Calculated properties

CsGa3Se5 (P21/c, no. 14); r2SCAN+rVV10; incompressibility: 21 GPa
InPb3Bi (Cm); r2SCAN+rVV10; magnetic moment: 0.00 μB/atom
Mo8O26Zr (P-1, no. 2), scheme: MBD-FI, parts: layers; HSE06+TS; exfoliation energy from HSE06 with the Tkatchenko–Scheffler correction: 40.1 meV/Å^2
Cu2HgS4Si (101) surface (I-42m, no. 121); DFT (r2SCAN); E_surf: 0.46 J/m²
V3C8O6 (P-31m); DFT (r2SCAN) (remark: the magnetic order is undecided); magnetic moment: 0.19 μB/atom
Cs2Hg3NiO6 (R-3, no. 148); r2SCAN+U; magnetic moment: 0.00 μB/atom
ordered Cs2Hg0.5Cd0.5Sn (011) surface (P-1, no. 2); r2SCAN+rVV10 (remark: perhaps lowered by a distortion); E_surf: 0.23 J/m²
half-Heusler CoSnV, temperature: 300, bands: hse06, carriers: holes, doping: 19; r2SCAN's bands fitted to HSE06's (with spin-orbit coupling); electronic band gap used (HSE06 hybrid functional, spin-orbit effects included): 1.31 eV
InMgN2 (I-42d, no. 122); r2SCAN+rVV10; ΔEf: -0.08 eV atom⁻¹
K2O2Y (01-13) surface (P-3m1, no. 164); DFT (r2SCAN); E_surf: 0.26 J/m²
B4Ti2W (001) surface (Imm2, no. 44); DFT (r2SCAN); E_surf: 3.72 J/m²
CuGaGeP4Si (103) surface (I-4, no. 82); DFT (r2SCAN); E_surf: 1.01 J/m²